Crystal, Space group, Case, Theory, Result
SnGe, P3m1, "(11-20) surface, 6.5 Å film, hydrogen-capped", r2SCAN, electron affinity 3.68 eV
M'-yttrium orthotantalate, -, "neutral vacancy on the Ta sublattice, vs. pure elements, 24 atoms/cell", SevenNet-l3i5 (machine-learned potential), defect formation energy 17.11 eV